bare Mo(110) versus amorphous SiO2 with 4.1 OH per nm², initial uptake of Mo(CO)6 after the inhibitor hexafluoroacetylacetone (enol) (100 Pa; a layer with a one-molecule gap in each cell wherever it stays), precursor at 10 Pa; transition-state theory on optB88-vdW//r2SCAN+rVV10 (no better than guessing on published processes) (remark: r2SCAN+rVV10 missed its lab check on sticking probabilities; first steps on ideal surfaces, not a film's selectivity; one patch of a glass that a learned potential made; the slab has a lower form; this approach missed its lab check on selectivity; uptake on Mo(110) is rough); log10 of the uptake selectivity for Mo(110) over SiO<sub>2</sub> (ratio of rates) at 150 °C 6.9; log10 of the uptake selectivity for Mo(110) over SiO<sub>2</sub> (ratio of rates) at 250 °C 5.7; log10 of the uptake selectivity for Mo(110) over SiO<sub>2</sub> (ratio of rates) at 350 °C 4.6